Calculated properties

r2SCAN on r2SCAN+rVV10 geometries predicts that a surface Ir atom (bonded to 9 Ir, and to C of the adsorbate; 1.1 Å below the adsorbate-free surface's top heavy atom) beside intact adsorbed Pt(MeCp)Me3 on O-covered Ir(111) (0.25 ML, fcc sites, 2×2) (at a coverage of 0.98/nm²) has an Ir Bader charge (ground state) of 0.04 e and an atoms-in-molecules (AIM) charge on Ir with the core vacancy present and its charge counted of -0.13 e.